DFT results

Cr5SiB2(102) surface (space group I4/mcm)
functional: r2SCAN meta-GGA
work function: 4.5 eV

Fe5Co6Ga (space group Immm)
functional: r2SCAN+DMFT at 600 K with a fixed double counting, paramagnetic, with an assumed rate for phonons
DMFT resistivity at 600 K: 126 uOhm cm
DFT+DMFT thermopower S(600 K): -9.9 uV/K

PrCdPO (space group R-3m)
functional: r2SCAN+rVV10
shear elastic modulus: 49 GPa
elastic modulus (E): 124 GPa

thortveitite-type Cd2As2O7 (space group C2/m)
functional: r2SCANh
formation enthalpy: -1.4 eV/atom

FeTi3S6 (space group P-31c)
functional: r2SCAN meta-GGA
calculated E_g: 0.0 eV

HoMgSn (space group I4/mmm)
functional: r2SCAN meta-GGA
hyperbolic bandwidth: 0.00 eV
CIELAB chroma C*_ab: 4
CIE 1976 lightness (L*): 74
CIELAB a*: -3
b* color value (+ yellow, − blue): 3
smallest eigenvalue of the plasma frequency tensor: 2.16 eV

LaPdCd2(130) surface (space group Cmcm)
functional: r2SCAN+rVV10
specific surface energy: 1.2 J m-2

V4O5F7 (space group P1)
functional: r2SCAN+U
bulk modulus B: 34 GPa